First-principles data

Formula	Symmetry	Functional	Bulk modulus K [GPa]
Fe3Ir8	C2/m, no. 12	r2SCAN	303
NaPt6Ge4	P-6m2	PBEsol	176
tetragonal spinel CdMn2O4	-	r2SCAN	130
KScO2	R-3m, no. 166	r2SCAN	109